Calculated properties

* KNaPrNbO5 (P4/nmm), T = 300 K: r2SCAN meta-GGA κL,a 3.4 W/m·K, LTC along the b-axis 3.4 W/m·K, c-axis lattice thermal conductivity 2.2 W/m·K
* LiScPdGe (F-43m), T = 300 K: r2SCAN meta-GGA cubic anharmonicity of the forces at classical thermal amplitudes as a percentage of the harmonic term 16, four-phonon share of heat-carrying phonon scattering in per cent 7, percentage of lattice thermal conductivity from wave-like tunnelling 3